PBE+D3(BJ) run on molybdenum vanadium sulfide MoVS4 in P-3m1, neutral missing S atom (Va_S) (site 4 of 4), 48 atoms per supercell, pure elements as reference finished: E_form = 3.33 eV